DFT results

formula	space group	theory	real part of the dielectric function at 633 nm	optical dielectric constant (imaginary part, 633 nm)
Li4Ba3Sb4	No. 71	r2SCAN+rVV10	12	2.9
Y6Ge2BiTe3	No. 12	r2SCAN+rVV10	7.7	11
Sc5Sb	No. 65	DFT (r2SCAN)	-0.57	12
Zr2Rh5Sn	No. 55	DFT (r2SCAN)	15	32
In2SnBi2	No. 12	r2SCAN+rVV10	-20	20
Ag5GeTe6	C2/m	r2SCAN+rVV10	-2.8	8.0
La2RuPdC	No. 123	DFT (r2SCAN)	-2.7	17
BaIr2GeB	No. 107	DFT (r2SCAN)	4.9	12
NiPd4Ag2	No. 65	DFT (r2SCAN)	-11	17
SrAu10Ga2	No. 69	DFT (r2SCAN)	-17	17
ScHf5P6	No. 12	DFT (r2SCAN)	0.55	7.5
La2TaNbN5	No. 36	DFT (r2SCAN)	7.8	1.8
BaSr2Ga2Ge2	No. 71	DFT (r2SCAN)	10	13
Zr2CN	No. 166	DFT (r2SCAN)	-1.5	3.4
Zr6ON5	No. 12	DFT (r2SCAN)	-17	5.6
Ni6Au2NS	No. 166	DFT (r2SCAN)	1.3	12